Computed values

formula & space group & theory & average volume per atom [A^3/atom] \\
\hline
Cu3AsSe4 & P-43m, cubic & HSE12 & 22 \\
Rb2InLuS4 & P2/m, monoclinic & DFT (PBEsol) & 25 \\